zinc-blende GaP (F-43m), Ge migration by the interstitial mechanism, path: the lowest for long-range travel, charge 0 / DD-r2SCAN (remark: not checked against measurements) / diffusion energy barrier 0.98 eV